We ran DD-PBE0 on HSE06 geometries on a gallium–aluminum defect pair (GaZr–AlZr) in m-zirconium oxide (charge -1, spin 1/2, about C1 symmetry, nucleus: Zr with 7 O at 2.03 to 2.29 Å, 2.23 Å from the atom with the most spin) (remark: this charge is never the stable one) and found that its CQ(⁹¹Zr) is 36.0 MHz and its net spin within the atom's Voronoi cell is -0.008 electrons.